Crystal & Method & Remark & Thermochemical threshold energy at 0 K [eV] \\
\hline
gas-phase dissociative ionization e⁻ + Se(NEt2)(OH) → Se(NEt2)⁺ + OH + 2 e⁻ & r²SCAN-D4//ωB97X-D3(BJ) & not checked against measurements & 9.92 \\